Computed values

## Pd15AuIn4 in P4/mmm
r2SCAN results
ε_1 at 633 nm: -5.9
imaginary relative permittivity (2nk) at 633 nm: 21

## Pt6Mg8Sc in R-3, #148
r2SCAN results
ε_2 at 3 eV excluding the intraband (Drude) term: 11
ε_2 at 5 eV excluding the intraband (Drude) term: 4.1

## Cr2RuSe4 in P-1
r2SCAN results
incompressibility: 39 GPa

## Fe4O5 in Cmcm, #63
r2SCAN+U results
mean Fe Bader volume: 8.4 Å^3
mean O Bader volume: 11.3 Å^3

## Pr7C3Br10 in P-1, #2
r2SCAN+rVV10 results
mean atomic volume: 29.2 Å³/atom

## RhCoYSi2 in I-4m2, #119
r2SCAN results
remark: metallic, and in good metals electrons carry most of the heat
Pugh's ratio B/G: 1.61
P-wave velocity V_P: 6.65 km s⁻¹
shear sound velocity: 3.87 km s⁻¹
mean sound speed: 4.30 km s⁻¹
Debye temperature (Θ_D): 514 K
minimum lattice thermal conductivity κ_min: 1.3 W/m-K

## MgTi4 in Immm
r2SCAN results
bare plasma frequency ω_pl: 1.95 eV
root-mean-square Fermi velocity: 1.89 ×10⁵ m/s
electrical resistivity times electron MFP: 25.8 ×10⁻¹⁶ Ω m²
minimum plasma frequency: 1.17 eV
Drude plasma energy (maximum over directions): 2.50 eV
ρλ product along the best axis: 16.4 ×10⁻¹⁶ Ω m²

## Cd3Y in Fm-3m, #225
r2SCAN results
reflectance at 450 nm: 58 %
reflectance at 550 nm: 58 %
reflectance at 633 nm: 62 %
reflectance at 650 nm: 62 %

## TlPrS2O8 in R-3, #148
r2SCAN results
conduction-band density-of-states effective mass: 2.5 m₀
effective density of states in the conduction band at room temperature: 1e+20 cm^-3
energy separation to the next conduction band: 0.17 eV
effective mass of a hole (m*_h): 7.3 m₀
valence-band density-of-states effective mass: 19 m₀
hole effective density of states (Nv) at room temperature: 2e+21 cm^-3

## K4NaHg3F12 in Im-3m
HSE06 results
theoretical single-spin-channel band gap: 3.79 eV

## CrBiCsCl6 in C2, #5
r2SCAN+U+rVV10 shifted to the HSE06 gap results
refractive index extrapolated to infinite wavelength: 1.73
electronic dielectric constant: 3.01
optical constant n at 589 nm: 1.77
birefringence Δn at long wavelengths: 0.042
Δn(589 nm): 0.048
constringence: 30

## Zn3CoY4 in P4/mmm, #123
r2SCAN results
slope of ln(magnetic moment) vs. ln(volume): 0.92
bulk modulus −V(∂P/∂V): 66.9 GPa

## LiNpBr6 in R-3
r2SCAN+U results
abs(C_Q) for Br: 126 MHz
highest pure quadrupole resonance frequency of bromine: 63.4 MHz

## ordered Ba0.5Sr0.5Mg in Fm-3m, #225
r2SCAN results
volume-normalized absorption cross section of a small nanosphere in water (400–700 nm): 31 μm²/μm³
volume-normalized absorption cross section of a small nanosphere in water (700–1350 nm): 11 μm²/μm³

## ThSc2Na2Te6 in C2/m, #12
r2SCAN+rVV10 results
mean Na Bader volume: 10.0 Å^3
mean Sc Bader volume: 12.0 Å^3
mean Th Bader volume: 23.5 Å^3
mean Te Bader volume: 47.5 Å^3

## Ti2TaNb8 in C2/m
r2SCAN results
elastic tensor component C11: 191 GPa
elastic tensor component C12: 133 GPa
elastic tensor component C13: 167 GPa
elastic tensor component C22: 195 GPa
elastic tensor component C23: 148 GPa
elastic tensor component C33: 171 GPa